Calculated properties

r2SCAN with a full core hole predicts that an O atom (neighbours Ga at 1.88 Å (which has 4 O), In at 2.06 Å (6 O), In at 2.10 Å (5 O)) in indium gallium oxide (amorphous, 3 In per 1 Ga) (quenched structure 4, no defects, broadening of 1 eV, energy axis shifted so the ZnO peak matches experiment) (remark: such values missed their lab check; a learned potential made the glass) has an O K-edge absorption onset at a cross section of 0.25 Mb of 531.96 eV, a centre of gravity of the oxygen K-edge X-ray absorption spectrum over 528–548 eV of 538.54 eV, an energy position of peak 1 of 2 in the O K-edge X-ray absorption near-edge structure of 533.8 eV and an energy of the 2nd of 2 peaks in the O K-edge XANES of 537.2 eV. r2SCAN with half a core hole predicts that an O atom (of a hydroxyl; neighbours In at 2.27 Å (which has 6 O), In at 2.28 Å (6 O), In at 2.62 Å (6 O); H at 0.972 Å; 0.97 Å from the defect) at interstitial H (charge +1; as a hydroxyl; nearest metals In at 2.6 Å, In at 2.6 Å, In at 3.0 Å, Ga at 3.2 Å and In at 3.8 Å) in amorphous In-Ga-Zn-O (In:Ga:Zn = 3:1:1) (1 eV broadening, energies calibrated against the measured ZnO peak) (remark: such values missed their lab check; a learned potential made the glass) has an O K-edge absorption onset at a cross section of 0.25 Mb of 533.35 eV, a centre of gravity of the oxygen K-edge X-ray absorption spectrum over 528–548 eV of 539.45 eV, an energy position of peak 1 of 3 in the O K-edge X-ray absorption near-edge structure of 535.8 eV, an energy of the 2nd of 3 peaks in the O K-edge XANES of 538.8 eV and an E$_{peak}$ (O K-edge absorption, peak 3 of 3) of 545.5 eV. r2SCAN with half a core hole gives an O atom (of a hydroxyl; neighbours In at 2.10 Å (which has 5 O), In at 2.10 Å (6 O); H at 0.990 Å; 0.99 Å from the defect) at interstitial H (charge +1; as a hydroxyl; nearest metals Ga at 2.5 Å, In at 2.7 Å, In at 2.7 Å, In at 2.8 Å and Zn at 3.1 Å) in reduced-density amorphous InGaZnO$_4$ (ρ = 5.53 g cm⁻³) (1 eV broadening, energies calibrated against the measured ZnO peak) (remark: such values missed their lab check; a learned potential made the glass) an O K-edge absorption onset at a cross section of 0.25 Mb of 533.01 eV, a centre of gravity of the oxygen K-edge X-ray absorption spectrum over 528–548 eV of 540.15 eV, an energy position of peak 1 of 2 in the O K-edge X-ray absorption near-edge structure of 534.5 eV and an energy of the 2nd of 2 peaks in the O K-edge XANES of 540.3 eV. r2SCAN with a full core hole gives an O atom (of a hydroxyl; neighbours Zn at 2.04 Å (which has 4 O), Zn at 2.05 Å (4 O), In at 2.24 Å (6 O); H at 0.970 Å; 0.97 Å from the defect) at interstitial H (charge +1; as a hydroxyl; nearest metals Zn at 2.5 Å, Zn at 2.5 Å, In at 2.8 Å, In at 2.9 Å and In at 3.1 Å) in indium zinc oxide (amorphous, 1 In per 1 Zn) (1 eV broadening, energies calibrated against the measured ZnO peak) (remark: such values missed their lab check; a learned potential made the glass) an O K-edge absorption onset at a cross section of 0.25 Mb of 533.60 eV, a centre of gravity of the oxygen K-edge X-ray absorption spectrum over 528–548 eV of 539.38 eV, an energy position of peak 1 of 3 in the O K-edge X-ray absorption near-edge structure of 536.1 eV, an energy of the 2nd of 3 peaks in the O K-edge XANES of 538.2 eV and an E$_{peak}$ (O K-edge absorption, peak 3 of 3) of 545.0 eV. r2SCAN with half a core hole gives an O atom (neighbours Ga at 1.83 Å (which has 4 O), Ga at 1.95 Å (5 O), In at 2.21 Å (6 O); 3.92 Å from the defect) at an O vacancy (charge 0; the missing O was bonded to 2 In, 1 Ga and 1 Zn; nearest metals Zn at 1.5 Å, In at 1.9 Å, Ga at 2.5 Å, In at 2.6 Å and Zn at 3.1 Å) in amorphous In-Ga-Zn-O (In:Ga:Zn = 2:1:2) (1 eV broadening, energies calibrated against the measured ZnO peak) (remark: such values missed their lab check; a learned potential made the glass) an O K-edge absorption onset at a cross section of 0.25 Mb of 532.23 eV, a centre of gravity of the oxygen K-edge X-ray absorption spectrum over 528–548 eV of 539.02 eV, an energy position of peak 1 of 2 in the O K-edge X-ray absorption near-edge structure of 534.8 eV and an energy of the 2nd of 2 peaks in the O K-edge XANES of 537.0 eV. r2SCAN with a full core hole predicts that an O atom (neighbours In at 2.04 Å (which has 5 O), In at 2.08 Å (5 O), In at 2.11 Å (5 O)) in amorphous In-Ga-Zn-O (In:Ga:Zn = 4:1:1) (quenched structure 2, no defects, broadening of 1 eV, energy axis shifted so the ZnO peak matches experiment) (remark: such values missed their lab check; a learned potential made the glass) has an O K-edge absorption onset at a cross section of 0.25 Mb of 531.55 eV, a centre of gravity of the oxygen K-edge X-ray absorption spectrum over 528–548 eV of 538.42 eV, an energy position of peak 1 of 4 in the O K-edge X-ray absorption near-edge structure of 533.3 eV, an energy of the 2nd of 4 peaks in the O K-edge XANES of 536.8 eV, an E$_{peak}$ (O K-edge absorption, peak 3 of 4) of 541.2 eV and a location of the 4th of 4 maxima in the O K-edge absorption cross-section of 544.5 eV. LAK with a full core hole on r2SCAN geometries predicts that an O atom (neighbours Ga at 1.84 Å (which has 4 O), Zn at 1.91 Å (4 O), Zn at 1.94 Å (4 O)) in amorphous In-Ga-Zn oxide (In:Ga:Zn = 1:1:4) (defect-free, quenched sample 4, 1 eV broadening, energy scale calibrated to ZnO's measured peak) (remark: such values missed their lab check; a learned potential made the glass) has an O K-edge absorption onset at a cross section of 0.25 Mb of 532.04 eV, a centre of gravity of the oxygen K-edge X-ray absorption spectrum over 528–548 eV of 538.60 eV, an energy position of peak 1 of 2 in the O K-edge X-ray absorption near-edge structure of 534.9 eV and an energy of the 2nd of 2 peaks in the O K-edge XANES of 537.0 eV. r2SCAN with a full core hole gives an O atom (neighbours Zn at 1.80 Å (which has 3 O), In at 2.07 Å (6 O), In at 2.14 Å (6 O)) in amorphous In-Ga-Zn oxide (In:Ga:Zn = 4:2:3) (defect-free, quenched sample 1, 1 eV broadening, energy scale calibrated to ZnO's measured peak) (remark: such values missed their lab check; a learned potential made the glass) an O K-edge absorption onset at a cross section of 0.25 Mb of 531.57 eV, a centre of gravity of the oxygen K-edge X-ray absorption spectrum over 528–548 eV of 538.36 eV, an energy position of peak 1 of 3 in the O K-edge X-ray absorption near-edge structure of 533.8 eV, an energy of the 2nd of 3 peaks in the O K-edge XANES of 537.5 eV and an E$_{peak}$ (O K-edge absorption, peak 3 of 3) of 541.2 eV.